Computed values

r²SCAN run on ordered AgIn0.5Al0.5Te2 (I-4) finished: slope of the VB edge energy vs. temperature at T = 300 K in a fixed cell = 0.00 meV/K, zero-point shift ΔE_VBM without lattice expansion = 13 meV, VBM renormalization at 300 K without thermal expansion = 7 meV